Relaxed structures from a DFT study of interstitial H near the interface of orthorhombic Hf0.5Zr0.5O2(100) on amorphous SiO2

They can include metastable forms and reference structures, such as a clean host or a free molecule. Learned potentials proposed many of the starting structures, and made any amorphous part.

A periodic cell (HHf25O174Si37Zr25, net moment 1 μB), relaxed in HSE06:
262
Lattice="11.3069 0 0 0.0483 11.343 0 0 0 25.8547" pbc="T T T"
O 9.685 7.983 0.013
O 11.209 10.25 0.042
O 2.875 6.011 0.149
O 6.746 1.064 0.171
O 4.944 7.659 0.237
O 9.316 1.889 0.287
O 0.343 6.783 0.312
O 7.262 8.852 0.26
O 4.9 4.142 0.393
O 2.453 10.936 0.388
Zr 9.115 4.122 0.949
Zr 2.409 1.832 0.959
Hf 1.093 4.979 0.959
Hf 3.555 9.313 1.089
Zr 11.293 8.591 1.197
Zr 4.641 5.844 1.29
Zr 6.834 10.695 1.286
Hf 10.464 0.597 1.433
Hf 5.907 2.786 1.352
Hf 8.222 7.396 1.398
O 8.792 10.745 1.744
O 4.239 1.617 1.783
O 10.91 3.712 1.838
O 6.583 6.207 1.862
O 1.852 8.46 1.896
O 7.682 3.324 2.415
O 2.01 3.401 2.44
O 5.321 10.087 2.411
O 0.93 1.086 2.454
O 3.19 5.583 2.641
O 8.879 5.611 2.581
O 9.903 7.927 2.556
O 6.472 1.022 2.736
O 4.148 7.916 2.665
O 11.027 10.227 2.686
O 0.699 6.149 2.926
O 5.285 4.051 2.984
O 7.487 8.69 2.957
O 3.017 10.736 3.019
O 9.793 1.629 3.092
Zr 4.596 0.509 3.616
Zr 0.251 2.845 3.612
Zr 7.051 5.116 3.642
Zr 2.415 7.323 3.616
Zr 9.266 9.689 3.72
Hf 7.95 1.81 4.006
Hf 3.421 4.077 4.005
Hf 10.299 6.297 4.011
Hf 5.65 8.588 3.962
Hf 1.257 10.875 3.979
O 3.511 1.991 4.456
O 10.343 4.243 4.505
O 5.833 6.535 4.464
O 1.26 8.794 4.506
O 8.106 11.102 4.519
O 0.514 1.276 5.019
O 7.298 3.553 5.029
O 9.572 8.09 5.05
O 5.065 10.34 5.021
O 2.752 5.812 5.106
O 1.681 3.547 5.219
O 8.474 5.819 5.215
O 6.192 1.286 5.319
O 3.951 8.075 5.263
O 10.721 10.369 5.264
O 9.18 2.022 5.731
O 4.689 4.267 5.687
O 0.19 6.534 5.702
O 6.974 8.824 5.655
O 2.484 11.091 5.701
Zr 2.306 1.798 6.275
Zr 9.107 4.072 6.282
Zr 4.568 6.34 6.274
Zr 0.073 8.624 6.267
Zr 6.856 10.884 6.276
Hf 10.366 0.626 6.6
Hf 5.85 2.876 6.634
Hf 1.358 5.133 6.646
Hf 8.118 7.424 6.582
Hf 3.647 9.677 6.606
O 10.945 3.984 7.144
O 6.415 6.254 7.096
O 1.918 8.571 7.132
O 4.129 1.747 7.175
O 8.676 10.841 7.17
O 0.83 1.128 7.584
O 9.89 7.951 7.635
O 5.402 10.237 7.636
O 7.617 3.43 7.661
O 3.136 5.669 7.679
O 8.756 5.693 7.839
O 11.031 10.216 7.82
O 1.985 3.4 7.921
O 4.267 7.981 7.864
O 6.514 1.158 7.955
O 0.748 6.277 8.328
O 7.518 8.58 8.302
O 9.778 1.757 8.385
O 5.233 3.983 8.374
O 3.068 10.823 8.364
Zr 4.742 0.64 8.947
Zr 0.177 2.883 8.93
Zr 6.93 5.217 8.885
Zr 2.493 7.44 8.872
Zr 9.221 9.727 8.875
Hf 1.219 10.824 9.145
Hf 10.201 6.402 9.175
Hf 7.938 1.913 9.302
Hf 3.429 4.045 9.333
Hf 5.704 8.71 9.272
O 5.734 6.63 9.702
O 1.207 8.772 9.658
O 10.304 4.342 9.765
O 3.539 1.978 9.97
O 8.302 11.267 9.957
O 0.63 1.22 10.101
O 2.731 5.833 10.243
O 9.581 8.143 10.233
O 5.19 10.473 10.223
O 7.305 3.687 10.28
O 8.404 5.956 10.431
O 10.717 10.368 10.356
O 3.886 8.214 10.53
O 6.206 1.461 10.602
O 1.615 3.548 10.611
O 7.037 8.95 10.924
O 4.698 4.343 11.004
O 11.312 6.543 10.996
O 9.172 2.195 11.102
O 2.286 10.873 11.104
Zr 4.449 6.429 11.432
Zr 0.099 8.646 11.436
Zr 2.189 1.567 11.496
Zr 9.024 4.239 11.477
Hf 9.99 0.408 11.655
Zr 6.745 10.983 11.663
Hf 1.236 5.266 11.834
Hf 8.189 7.534 11.827
Hf 5.988 3.1 12.035
O 6.33 6.39 12.24
O 1.797 8.27 12.282
Hf 3.334 9.527 12.329
O 10.866 3.993 12.48
O 0.267 1.475 12.615
O 8.448 11.166 12.585
O 3 5.857 12.815
O 9.863 8.082 12.906
O 10.898 10.264 12.924
O 3.448 1.023 12.977
O 6.103 1.329 13.096
O 8.558 5.588 13.074
O 5.162 10.458 13.063
O 4.583 7.839 13.158
O 1.889 3.293 13.252
Si 0.279 2.882 13.388
O 4.531 3.453 13.531
O 7.271 8.371 13.472
Si 6.065 7.357 13.589
Si 4.805 0.581 13.746
O 0.793 5.862 13.752
Si 10.293 9.216 14.019
O 7.064 3.794 14.111
O 2.671 9.886 14.181
Si 3.176 3.546 14.342
Si 2.263 6.153 14.304
Si 7.706 5.294 14.428
H 6.441 3.463 14.778
O 6.436 6.287 14.773
O 0.278 8.72 14.83
O 11.042 2.74 14.853
O 2.897 4.92 15.141
O 9.173 9.55 15.138
O 2.511 7.465 15.189
Si 1.845 8.948 15.183
O 4.812 0.744 15.379
O 2.917 2.421 15.483
O 8.675 5.26 15.696
O 0.441 0.375 15.969
Si 11.11 1.833 16.183
Si 4.164 1.892 16.35
O 5.177 3.186 16.52
O 9.566 1.615 16.602
O 9.642 7.482 16.706
Si 9.229 9.046 16.69
O 1.76 9.575 16.696
Si 9.492 5.903 16.929
O 10.867 5.082 17.139
Si 0.579 10.585 17.145
O 0.597 2.701 17.286
O 7.573 3.11 17.357
O 10.433 9.881 17.386
O 7.79 9.234 17.465
Si 6.113 3.615 17.784
O 3.735 1.466 17.857
Si 8.77 2.186 17.878
Si 11.147 3.837 18.151
O 6.195 5.188 18.178
O 8.755 5.625 18.322
O 0.85 0.054 18.513
O 8.142 0.954 18.689
O 9.81 3.096 18.726
Si 7.077 8.972 18.926
O 5.595 2.789 19.061
Si 7.383 5.86 19.098
O 5.462 9.094 19.202
Si 4.28 1.892 19.342
O 7.318 7.438 19.32
O 0.735 4.303 19.381
O 1.292 6.891 19.689
O 7.78 10.01 19.947
Si 8.483 0.09 20.006
O 0.596 9.378 19.995
Si 0.347 10.956 19.97
O 4.718 0.571 20.132
O 10.098 11.227 20.124
O 3.316 2.702 20.375
Si 1.194 5.439 20.398
O 3.091 8.709 20.433
O 7.464 5.127 20.52
Si 1.548 8.236 20.557
Si 4.692 8.807 20.624
O 2.665 5.13 20.953
O 1.019 0.407 21.155
O 8.035 0.953 21.268
O 5.098 4.352 21.266
O 5.222 7.469 21.37
Si 3.578 3.918 21.451
Si 4.699 0.194 21.712
O 0.202 5.529 21.675
O 5.049 9.964 21.701
Si 6.585 4.638 21.776
O 1.014 7.973 22.068
O 7.243 3.282 22.326
O 3.284 0.474 22.376
Si 7.267 1.683 22.448
O 5.78 1.068 22.53
Si 1.707 0.65 22.578
Si 0.441 6.65 22.828
O 6.481 5.79 22.907
Si 5.463 7.053 22.919
O 3.346 3.663 23.037
O 1.377 2.121 23.166
O 4.079 6.724 23.659
O 10.39 6.771 23.686
O 1.266 10.909 23.686
O 8.103 1.384 23.802
O 6.167 8.256 23.762
O 1.613 6.271 23.85
Si 2.486 2.845 24.144
Si 2.823 6.975 24.679
O 3.293 1.736 24.975
O 2.661 8.496 25.19
Si 7.938 1.901 25.297
Si 10.191 6.444 25.278
Si 5.876 8.693 25.272
Si 1.152 11.091 25.271
O 1.858 3.579 25.5
O 10.684 4.803 25.533
O 7.448 3.402 25.642
O 5.21 10.115 25.662
O 0.589 1.211 25.785
O 8.645 5.896 25.826

A periodic cell (HHf25O174Si37Zr25, net moment 1 μB), relaxed in HSE06:
262
Lattice="11.3069 0 0 0.0483 11.343 0 0 0 25.8547" pbc="T T T"
O 9.692 7.976 0.018
O 11.21 10.243 0.049
O 6.751 1.058 0.174
O 2.883 5.997 0.155
O 4.953 7.647 0.239
O 9.321 1.885 0.292
O 0.352 6.777 0.315
O 7.269 8.841 0.258
O 4.904 4.132 0.402
O 2.457 10.922 0.381
Zr 2.414 1.824 0.961
Zr 9.121 4.118 0.957
Hf 1.099 4.973 0.966
Hf 3.562 9.299 1.079
Zr 11.299 8.584 1.203
Zr 4.648 5.835 1.298
Zr 6.84 10.685 1.285
Hf 10.467 0.592 1.438
Hf 5.913 2.778 1.361
Hf 8.229 7.389 1.402
O 8.796 10.739 1.748
O 4.245 1.609 1.783
O 10.916 3.706 1.846
O 6.591 6.199 1.867
O 1.861 8.453 1.893
O 7.689 3.318 2.425
O 2.017 3.394 2.449
O 5.326 10.079 2.408
O 0.936 1.079 2.457
O 3.198 5.575 2.648
O 8.888 5.604 2.585
O 9.909 7.921 2.561
O 6.477 1.015 2.741
O 4.155 7.909 2.666
O 11.032 10.221 2.69
O 0.707 6.145 2.928
O 5.292 4.043 2.994
O 7.493 8.684 2.958
O 3.022 10.732 3.019
O 9.799 1.623 3.099
Zr 4.599 0.502 3.617
Zr 0.259 2.838 3.618
Zr 7.058 5.111 3.649
Zr 2.424 7.317 3.619
Zr 9.272 9.684 3.724
Hf 7.955 1.806 4.014
Hf 3.429 4.071 4.015
Hf 10.308 6.293 4.015
Hf 5.658 8.582 3.964
Hf 1.265 10.867 3.981
O 3.518 1.985 4.459
O 10.356 4.24 4.514
O 5.839 6.529 4.468
O 1.269 8.788 4.507
O 8.114 11.098 4.522
O 0.522 1.27 5.022
O 7.307 3.552 5.041
O 5.075 10.335 5.022
O 2.76 5.807 5.113
O 9.582 8.085 5.051
O 1.692 3.54 5.237
O 8.481 5.817 5.215
O 6.202 1.286 5.329
O 3.961 8.069 5.267
O 10.73 10.363 5.268
O 9.19 2.019 5.736
O 4.697 4.262 5.7
O 0.198 6.527 5.706
O 6.985 8.821 5.658
O 2.494 11.086 5.702
Zr 2.314 1.79 6.283
Zr 9.117 4.073 6.286
Zr 4.573 6.334 6.282
Zr 0.083 8.616 6.273
Zr 6.865 10.881 6.278
Hf 10.381 0.624 6.598
Hf 5.859 2.874 6.65
Hf 8.133 7.422 6.584
Hf 3.655 9.669 6.608
Hf 1.365 5.131 6.66
O 6.426 6.252 7.099
O 1.926 8.564 7.135
O 4.138 1.746 7.178
O 10.951 3.985 7.16
O 8.688 10.834 7.169
O 0.842 1.123 7.585
O 9.898 7.952 7.637
O 5.413 10.226 7.638
O 7.628 3.431 7.676
O 3.142 5.667 7.685
O 8.777 5.688 7.829
O 11.049 10.216 7.823
O 4.267 7.981 7.872
O 6.524 1.154 7.959
O 1.986 3.408 7.959
O 0.754 6.285 8.334
O 7.525 8.562 8.319
O 9.791 1.76 8.382
O 5.233 3.976 8.402
O 3.078 10.827 8.36
Zr 4.75 0.623 8.942
Zr 6.954 5.231 8.884
Zr 2.495 7.431 8.881
Zr 9.238 9.72 8.871
Zr 0.162 2.907 8.961
Hf 1.23 10.843 9.138
Hf 10.203 6.38 9.204
Hf 7.965 1.906 9.3
Hf 3.434 4.033 9.347
Hf 5.709 8.691 9.28
O 5.686 6.591 9.691
O 1.257 8.805 9.671
O 10.336 4.359 9.817
O 8.32 11.255 9.945
O 3.559 1.973 9.963
O 0.643 1.227 10.101
O 9.608 8.152 10.235
O 5.182 10.457 10.223
O 7.244 3.68 10.279
O 2.743 5.818 10.262
O 8.376 5.976 10.411
O 10.738 10.38 10.354
O 3.892 8.195 10.549
O 6.242 1.414 10.605
O 1.636 3.541 10.664
O 7.02 8.959 10.939
O 0.053 6.595 10.986
O 9.175 2.191 11.085
O 4.661 4.281 11.125
O 2.348 10.908 11.145
Zr 4.447 6.405 11.449
Zr 0.127 8.678 11.439
Zr 2.203 1.592 11.498
Hf 10.006 0.424 11.643
Zr 8.932 4.236 11.575
Zr 6.758 10.95 11.667
Hf 8.245 7.561 11.834
Hf 6.076 3.057 11.947
Hf 1.202 5.277 11.855
O 6.361 6.415 12.172
O 1.81 8.277 12.308
Hf 3.365 9.496 12.304
O 10.856 4.013 12.516
O 0.294 1.508 12.598
O 8.464 11.148 12.572
O 2.989 5.836 12.87
O 9.891 8.227 12.88
O 10.966 10.367 12.941
O 3.53 1.297 12.998
O 8.742 5.899 13.049
O 5.11 10.534 13.046
O 6.13 1.376 13.131
O 4.603 7.811 13.164
O 1.861 3.34 13.341
Si 0.247 2.887 13.406
O 7.384 3.898 13.357
O 7.268 8.358 13.514
Si 6.091 7.313 13.561
O 0.749 5.941 13.746
Si 4.815 0.654 13.754
O 4.535 3.636 13.867
Si 10.327 9.323 14.017
Si 7.793 5.252 14.199
O 2.701 9.943 14.155
Si 2.211 6.208 14.317
H 5.087 4.189 14.441
Si 3.003 3.581 14.523
O 6.427 6.104 14.64
O 0.299 8.789 14.829
O 10.99 2.687 14.857
O 9.197 9.626 15.138
O 2.524 7.523 15.17
Si 1.872 9.013 15.161
O 2.734 4.975 15.259
O 4.771 0.782 15.39
O 2.81 2.399 15.587
O 8.644 5.082 15.554
O 0.34 0.328 15.986
Si 11.023 1.791 16.197
Si 4.106 1.874 16.406
O 9.531 7.406 16.508
O 9.476 1.596 16.606
O 5.029 3.224 16.582
Si 9.217 8.992 16.644
O 1.797 9.613 16.686
Si 9.403 5.826 16.78
O 10.792 5.046 17.072
Si 0.553 10.535 17.152
O 0.508 2.663 17.3
O 7.473 3.091 17.339
O 10.455 9.734 17.4
O 7.793 9.187 17.451
Si 6.033 3.622 17.796
O 3.715 1.401 17.904
Si 8.679 2.187 17.874
Si 11.063 3.834 18.126
O 6.104 5.195 18.185
O 8.645 5.608 18.174
O 0.82 0.016 18.512
O 8.076 0.958 18.709
O 9.716 3.117 18.708
Si 7.079 8.944 18.916
O 5.56 2.781 19.083
Si 7.34 5.843 19.055
O 5.464 9.074 19.199
O 0.652 4.329 19.345
O 7.319 7.415 19.331
Si 4.269 1.86 19.377
O 1.274 6.894 19.69
O 7.785 9.984 19.931
Si 8.455 0.079 20.004
O 0.572 9.375 20.044
Si 0.323 10.951 19.979
O 10.076 11.243 20.102
O 4.738 0.551 20.166
O 3.297 2.663 20.406
Si 1.156 5.433 20.378
O 3.086 8.704 20.418
O 7.454 5.082 20.464
Si 1.545 8.23 20.567
Si 4.688 8.791 20.619
O 2.624 5.091 20.918
O 0.995 0.418 21.156
O 8.006 0.904 21.29
O 5.068 4.366 21.25
Si 3.556 3.908 21.449
O 5.206 7.449 21.365
Si 4.695 0.164 21.742
Si 6.572 4.62 21.734
O 0.185 5.525 21.672
O 5.045 9.935 21.712
O 1.042 7.951 22.085
O 7.208 3.256 22.288
O 3.268 0.439 22.38
Si 7.248 1.661 22.457
Si 1.693 0.642 22.579
O 5.767 1.034 22.577
Si 0.45 6.631 22.834
O 6.498 5.775 22.866
Si 5.47 7.03 22.91
O 3.336 3.668 23.039
O 1.377 2.115 23.169
O 4.093 6.691 23.662
O 10.402 6.764 23.693
O 1.245 10.903 23.686
O 8.106 1.4 23.804
O 6.175 8.228 23.761
O 1.623 6.238 23.853
Si 2.486 2.84 24.148
Si 2.833 6.951 24.676
O 3.296 1.73 24.974
O 2.674 8.475 25.18
Si 7.942 1.9 25.304
Si 10.199 6.436 25.284
Si 5.885 8.677 25.267
Si 1.15 11.083 25.273
O 1.861 3.569 25.507
O 10.69 4.796 25.542
O 7.451 3.399 25.655
O 5.218 10.1 25.653
O 0.593 1.204 25.79
O 8.652 5.889 25.83

A periodic cell (HHf25O174Si37Zr25, charge -1), relaxed in HSE06:
262
Lattice="11.3069 0 0 0.0483 11.343 0 0 0 25.8547" pbc="T T T"
O 9.7 7.974 0.021
O 11.214 10.239 0.052
O 6.754 1.052 0.176
O 2.891 5.99 0.162
O 4.962 7.637 0.239
O 9.323 1.877 0.276
O 0.36 6.776 0.317
O 7.277 8.839 0.253
O 4.911 4.131 0.406
O 2.462 10.918 0.375
Zr 2.416 1.826 0.963
Zr 9.123 4.117 0.961
Hf 1.104 4.97 0.974
Hf 3.567 9.297 1.083
Zr 11.304 8.582 1.213
Zr 4.655 5.832 1.312
Zr 6.845 10.679 1.293
Hf 10.467 0.595 1.444
Hf 5.917 2.777 1.369
Hf 8.234 7.389 1.407
O 8.8 10.743 1.746
O 4.247 1.608 1.778
O 10.918 3.699 1.843
O 6.6 6.197 1.869
O 1.868 8.45 1.89
O 7.694 3.318 2.431
O 2.021 3.398 2.439
O 5.322 10.079 2.405
O 0.939 1.082 2.457
O 8.896 5.604 2.582
O 9.911 7.922 2.565
O 6.476 1.015 2.747
O 3.202 5.577 2.658
O 4.159 7.908 2.663
O 11.033 10.224 2.693
O 0.71 6.143 2.927
O 7.493 8.696 2.948
O 5.298 4.046 2.994
O 3.021 10.734 3.017
O 9.798 1.623 3.099
Zr 4.597 0.502 3.624
Zr 0.263 2.842 3.627
Zr 2.432 7.32 3.632
Zr 7.068 5.113 3.66
Zr 9.277 9.686 3.737
Hf 7.956 1.806 4.03
Hf 3.436 4.075 4.028
Hf 10.314 6.293 4.026
Hf 5.659 8.586 3.97
Hf 1.263 10.874 3.99
O 3.521 1.99 4.454
O 10.356 4.239 4.515
O 5.844 6.532 4.462
O 1.269 8.791 4.502
O 8.117 11.099 4.524
O 0.52 1.278 5.023
O 5.076 10.34 5.021
O 7.31 3.557 5.054
O 2.767 5.813 5.121
O 9.583 8.088 5.053
O 1.694 3.545 5.225
O 8.489 5.819 5.207
O 6.213 1.288 5.34
O 3.962 8.073 5.259
O 10.736 10.369 5.276
O 9.188 2.021 5.745
O 4.702 4.262 5.704
O 0.205 6.53 5.705
O 6.983 8.821 5.651
O 2.495 11.094 5.696
Zr 2.312 1.798 6.292
Zr 9.118 4.079 6.306
Zr 4.586 6.342 6.295
Zr 0.091 8.624 6.287
Zr 6.866 10.884 6.295
Hf 10.369 0.625 6.626
Hf 8.129 7.423 6.593
Hf 3.65 9.676 6.617
Hf 5.867 2.879 6.672
Hf 1.376 5.135 6.672
O 6.442 6.231 7.086
O 1.927 8.574 7.136
O 4.142 1.748 7.172
O 10.956 3.983 7.159
O 8.684 10.835 7.174
O 0.837 1.128 7.587
O 9.904 7.953 7.632
O 5.41 10.239 7.64
O 7.64 3.435 7.711
O 3.164 5.662 7.691
O 8.786 5.69 7.817
O 11.036 10.216 7.836
O 1.996 3.397 7.927
O 4.27 7.989 7.852
O 6.529 1.164 7.978
O 0.777 6.271 8.333
O 7.522 8.576 8.3
O 9.781 1.76 8.408
O 5.257 3.959 8.413
O 3.073 10.827 8.354
Zr 6.961 5.223 8.922
Zr 2.532 7.42 8.92
Zr 9.227 9.719 8.901
Zr 4.749 0.648 8.96
Zr 0.19 2.882 8.953
Hf 10.217 6.413 9.183
Hf 1.235 10.805 9.162
Hf 5.7 8.714 9.279
Hf 7.944 1.929 9.358
Hf 3.437 4.05 9.361
O 5.708 6.625 9.612
O 1.227 8.763 9.66
O 10.328 4.342 9.805
O 3.532 1.962 9.967
O 8.318 11.28 9.969
O 0.633 1.206 10.099
O 9.592 8.141 10.218
O 5.17 10.485 10.228
O 2.765 5.827 10.263
O 7.319 3.702 10.398
O 8.456 5.952 10.358
O 10.723 10.364 10.372
O 3.922 8.194 10.536
O 6.207 1.46 10.627
O 1.618 3.542 10.612
O 7.006 8.976 10.92
O 0.03 6.542 10.992
O 9.177 2.22 11.136
O 4.645 4.26 11.051
O 2.312 10.858 11.104
Zr 0.082 8.636 11.446
Zr 2.188 1.545 11.5
Zr 9.051 4.297 11.496
Zr 4.628 6.394 11.508
Hf 9.991 0.416 11.664
Zr 6.735 10.979 11.677
Hf 1.291 5.285 11.836
Hf 8.089 7.513 11.879
O 6.474 6.208 12.007
Hf 5.92 3.079 12.118
O 1.79 8.244 12.277
Hf 3.368 9.441 12.29
O 10.886 4.009 12.488
O 0.285 1.495 12.599
O 8.446 11.162 12.588
O 3.055 5.843 12.839
O 9.843 8.193 12.873
O 10.943 10.337 12.945
O 3.459 1.063 12.977
O 8.814 5.815 12.992
O 6.077 1.292 13.132
O 4.677 7.806 13.095
O 5.14 10.435 13.068
O 7.458 3.836 13.231
O 1.903 3.309 13.262
Si 0.293 2.893 13.388
O 7.257 8.318 13.517
O 4.553 3.447 13.6
O 0.826 5.868 13.748
Si 4.775 0.544 13.768
Si 10.305 9.275 14.004
Si 7.745 5.237 14.091
Si 5.953 7.641 14.155
O 2.702 9.861 14.152
Si 2.297 6.141 14.306
Si 3.17 3.536 14.377
O 6.435 6.085 14.56
O 11.044 2.694 14.846
O 0.284 8.735 14.813
O 9.189 9.61 15.133
O 2.889 4.907 15.179
O 2.527 7.46 15.186
Si 1.859 8.942 15.153
O 4.748 0.689 15.401
H 5.524 8.244 15.424
O 2.854 2.38 15.478
O 8.609 5.053 15.465
O 0.349 0.314 15.984
Si 11.054 1.79 16.177
Si 4.09 1.843 16.358
O 5.048 3.155 16.544
O 9.504 7.373 16.471
O 9.5 1.606 16.582
Si 9.212 8.961 16.628
Si 9.357 5.782 16.699
O 1.775 9.566 16.674
O 10.749 5.009 17.02
Si 0.546 10.506 17.135
O 0.526 2.654 17.301
O 7.481 3.071 17.339
O 7.792 9.169 17.439
O 10.448 9.702 17.39
Si 6.022 3.582 17.755
O 3.666 1.401 17.869
Si 8.694 2.171 17.854
Si 11.055 3.83 18.097
O 8.603 5.578 18.104
O 6.07 5.156 18.158
O 0.859 11.326 18.503
O 8.101 0.93 18.684
O 9.724 3.099 18.702
Si 7.076 8.923 18.898
Si 7.314 5.814 19.002
O 5.545 2.748 19.054
O 5.464 9.069 19.194
Si 4.239 1.845 19.335
O 0.631 4.359 19.314
O 7.296 7.386 19.295
O 1.286 6.901 19.691
O 7.79 9.958 19.916
Si 8.454 0.057 19.989
Si 0.32 10.94 19.975
O 4.691 0.531 20.133
O 0.565 9.366 20.067
O 10.073 11.228 20.116
O 3.285 2.652 20.385
O 7.445 5.067 20.422
Si 1.153 5.435 20.363
O 3.089 8.719 20.423
Si 1.554 8.231 20.576
Si 4.694 8.797 20.616
O 2.62 5.076 20.9
O 0.993 0.417 21.147
O 5.064 4.35 21.235
O 7.988 0.883 21.271
Si 3.551 3.891 21.429
O 5.201 7.453 21.365
Si 4.68 0.168 21.714
Si 6.572 4.614 21.699
O 0.191 5.525 21.666
O 5.06 9.944 21.703
O 1.063 7.942 22.095
O 7.222 3.255 22.257
O 3.259 0.425 22.376
Si 7.239 1.661 22.433
O 5.746 1.06 22.535
Si 1.686 0.637 22.574
O 6.505 5.769 22.833
Si 0.464 6.621 22.838
Si 5.474 7.02 22.904
O 3.33 3.655 23.021
O 1.371 2.11 23.165
O 4.104 6.671 23.663
O 10.415 6.759 23.695
O 1.237 10.902 23.685
O 8.08 1.4 23.792
O 6.18 8.215 23.76
O 1.635 6.222 23.855
Si 2.483 2.836 24.142
Si 2.845 6.939 24.681
O 3.294 1.728 24.968
O 2.688 8.465 25.174
Si 7.938 1.896 25.298
Si 10.207 6.435 25.288
Si 5.89 8.668 25.268
Si 1.151 11.082 25.275
O 1.862 3.57 25.5
O 10.695 4.795 25.545
O 5.222 10.092 25.65
O 7.452 3.396 25.656
O 0.595 1.202 25.79
O 8.656 5.889 25.828
